First-principles data

CoPt4 (I4/mmm)
functional: MACE-MPA-0 (machine-learned potential)
bulk modulus: 258 GPa

Ba2Zr2N5 (P4/mmm)
functional: GGA-PBEsol
bulk modulus: 110 GPa

Hf2Mg2Mn (I4/mmm)
functional: PET-OMat-S (machine-learned potential)
bulk modulus: 69 GPa

Al4CuNiRh2 (Amm2), on the lattice of Co2NiCuAl4
functional: GGA-PBEsol
bulk modulus: 257 GPa